Computed values

* NiV2Se4S2 (space group C2/m): r2SCAN+rVV10 3d-projected local density of states at the Fermi level per eV per nickel atom 0.28, 3d-projected local density of states at the Fermi level per eV per vanadium atom 0.52, 4p-projected local density of states at the Fermi level per eV per selenium atom 0.14, 3p-projected local density of states at the Fermi level per eV per sulfur atom 0.11
* rhombohedral Ca1 Cd1 O8 Tl4 (space group R3m): r²SCAN 6s-projected local density of states at the Fermi level per eV per thallium atom 0.001, 6p-projected local density of states at the Fermi level per eV per thallium atom 0.001, 3d-projected local density of states at the Fermi level per eV per calcium atom 0.006, 4d-projected local density of states at the Fermi level per eV per cadmium atom 0.048, 2p-projected local density of states at the Fermi level per eV per oxygen atom 0.079
* orthorhombic Pt1 S3 Y4 (space group Cmmm): r²SCAN 4d-projected local density of states at the Fermi level per eV per yttrium atom 0.67, 5d-projected local density of states at the Fermi level per eV per platinum atom 0.10, 3p-projected local density of states at the Fermi level per eV per sulfur atom 0.068
* tetragonal La2 O1 Sc1 Y1 (space group P4/mmm): r2SCAN+rVV10 5d-projected local density of states at the Fermi level per eV per lanthanum atom 0.72, 4f-projected local density of states at the Fermi level per eV per lanthanum atom 0.093, 4d-projected local density of states at the Fermi level per eV per yttrium atom 0.84, 3d-projected local density of states at the Fermi level per eV per scandium atom 0.62, 2p-projected local density of states at the Fermi level per eV per oxygen atom 0.015
* monoclinic Cu1 Ga1 Pt3 (space group C2/c): r²SCAN 5d-projected local density of states at the Fermi level per eV per platinum atom 0.44, 3d-projected local density of states at the Fermi level per eV per copper atom 0.18, 4s-projected local density of states at the Fermi level per eV per gallium atom 0.067, 4p-projected local density of states at the Fermi level per eV per gallium atom 0.21
* tetragonal Fe1 P2 Rh1 Sr1 (space group I-4m2): r²SCAN 4d-projected local density of states at the Fermi level per eV per strontium atom 0.42, 3d-projected local density of states at the Fermi level per eV per iron atom 1.65, 4d-projected local density of states at the Fermi level per eV per rhodium atom 0.90, 3p-projected local density of states at the Fermi level per eV per phosphorus atom 0.40
* orthorhombic Bi2 Ho5 Pd1 (space group Pnma): r2SCAN+rVV10 5d-projected local density of states at the Fermi level per eV per holmium atom 0.67, 4d-projected local density of states at the Fermi level per eV per palladium atom 0.12, 6s-projected local density of states at the Fermi level per eV per bismuth atom 0.008, 6p-projected local density of states at the Fermi level per eV per bismuth atom 0.079
* cubic Mg23 S1 Y6 (space group Fm-3m): r²SCAN 4d-projected local density of states at the Fermi level per eV per yttrium atom 1.41, 3p-projected local density of states at the Fermi level per eV per sulfur atom 0.055